Computed values

gallium oxide (R3̄c, no. 167) (corundum-type structure, in shear on (0001) along [-1100], other stresses relaxed) was studied in r2SCAN (remark: past the first instability in r2SCAN), where its bond distance r_Ga–O (bond with the largest elongation, shear strain 17.5%) equals 2.395 Å, its bond distance r_Ga–O (bond with the largest elongation, shear strain 21%) equals 2.487 Å, its bond distance r_Ga–O (bond with the largest elongation, shear strain 22.8%) equals 2.541 Å and its bond distance r_Ga–O (bond with the largest elongation, shear strain 24.5%) equals 2.592 Å.